| compound | system | theory | remark | thermochemical threshold at 0 K [eV] |
|---|---|---|---|---|
| gas-phase dissociative electron attachment e⁻ + AuMe(PF3) → AuMe + PF3⁻ | - | B2GP-PLYP-D3(BJ)//ωB97X-D3(BJ) | not checked against measurements | 1.84 |
| dissociative electron capture by gaseous BFCl2 to give BFCl + Cl⁻ | - | ωB97M-V//ωB97X-D3(BJ) | not checked against measurements | 1.66 |
| neutral loss of OH on electron ionization of gaseous InF(OH) (products: InF⁺ + OH + 2 e⁻) | - | B2GP-PLYP-D3(BJ)//ωB97X-D3(BJ) | not checked against measurements | 11.49 |
| dissociative electron ionisation of an isolated CuO molecule (products: Cu, O⁺, 2 e⁻) | - | r2SCAN-D4//ωB97X-D3(BJ) | not checked against measurements | 16.85 |
| gas-phase ion-pair formation e⁻ + Me2CO → CH3CO⁺ + CH3⁻ + e⁻ | parent molecule: acetone | CCSD(T)//ωB97X-D3(BJ) | not checked against measurements | 10.44 |
| gas-phase dissociative ionization e⁻ + AsH2(OiPr) → AsH2⁺ + OiPr + 2 e⁻ | - | PBE0-D3(BJ)//ωB97X-D3(BJ) | not checked against measurements | 12.20 |
| gas-phase ion-pair formation e⁻ + Zn(EtCp) → Zn⁺ + EtCp⁻ + e⁻ | - | ωB97M-V//ωB97X-D3(BJ) | not checked against measurements | 8.32 |
| gas-phase dissociative electron attachment e⁻ + Zr(NH2)2(NMe2) → Zr(NH2)(NMe2)⁻ + NH2 | - | B2GP-PLYP-D3(BJ)//ωB97X-D3(BJ) | not checked against measurements; spin-contaminated | 4.11 |
| gas-phase ion-pair formation e⁻ + RhCp(C2H4) → Rh(C2H4)⁺ + Cp⁻ + e⁻ | - | r2SCAN-D4//ωB97X-D3(BJ) | not checked against measurements | 8.75 |
| O⁻ + ReO2Br⁺ ion-pair channel of gas-phase ReO3Br under electron impact | - | PBE0-D3(BJ)//ωB97X-D3(BJ) | not checked against measurements | 14.10 |
| gas-phase dissociative electron attachment e⁻ + SiH2(OiPr) → SiH(OiPr)⁻ + H | - | ωB97M-V//ωB97X-D3(BJ) | not checked against measurements | 1.89 |
| the gas-phase dissociative electron attachment e⁻ + GeF3(NH2) → GeF2(NH2)⁻ + F | - | CCSD(T)//ωB97X-D3(BJ) | not checked against measurements | 2.67 |
| gas-phase ion-pair formation e⁻ + SiCl(OEt) → Si(OEt)⁺ + Cl⁻ + e⁻ | - | CCSD(T)//ωB97X-D3(BJ) | not checked against measurements | 7.19 |
| the gas-phase ion-pair formation e⁻ + SeH(tBu) → Se(tBu)⁺ + H⁻ + e⁻ | - | CCSD(T)//ωB97X-D3(BJ) | not checked against measurements | 10.94 |
| dissociative electron attachment to gas-phase Ge(SH)4 producing Ge(SH)3⁻ and SH | - | CCSD(T)//ωB97X-D3(BJ) | not checked against measurements | 0.23 |
| dissociative electron attachment to gas-phase CH2FCF3 producing CF3⁻ and CH2F | parent molecule: 1,1,1,2-tetrafluoroethane | PBE0-D3(BJ)//ωB97X-D3(BJ) | not checked against measurements | 2.46 |
| gas-phase ion-pair formation e⁻ + AlMe(OSiH3) → AlMe⁺ + SiH3O⁻ + e⁻ | - | r2SCAN-D4//ωB97X-D3(BJ) | not checked against measurements | 8.86 |
| dissociative electron attachment to gas-phase TaS yielding S⁻ and Ta | - | B2GP-PLYP-D3(BJ)//ωB97X-D3(BJ) | not checked against measurements; includes a large, rough spin-orbit shift; a ground state's spin is unsure; an atom's spin-orbit lowering may be too small | 3.56 |
| gas-phase EI fragmentation pathway MoCl(CO)4 + e⁻ → Mo(CO)4 + Cl⁺ + 2e⁻ | - | PBE0-D3(BJ)//ωB97X-D3(BJ) | not checked against measurements | 16.03 |
| gas-phase dissociative electron attachment e⁻ + ZnMe(NiPr2) → Zn(NiPr2) + CH3⁻ | - | PBE0-D3(BJ)//ωB97X-D3(BJ) | not checked against measurements | 3.26 |
| the gas-phase dissociative ionization e⁻ + PhCOOH → Ph⁺ + HOCO + 2 e⁻ | parent molecule: benzoic acid | B2GP-PLYP-D3(BJ)//ωB97X-D3(BJ) | this method's mean absolute error is over its lab check's limit | 12.78 |
| gas-phase dissociative electron attachment e⁻ + HiPr-fmd → iPr-fmd⁻ + H | parent molecule: N,N'-diisopropylformamidine | r2SCAN-D4//ωB97X-D3(BJ) | not checked against measurements | 1.99 |
| Br⁻ + InBrI⁺ ion-pair channel of gas-phase InBr2I under electron impact | - | r2SCAN-D4//ωB97X-D3(BJ) | not checked against measurements | 7.47 |
| gas-phase dissociative electron attachment e⁻ + AlH(SMe) → Al(SMe) + H⁻ | - | B2GP-PLYP-D3(BJ)//ωB97X-D3(BJ) | not checked against measurements | 1.26 |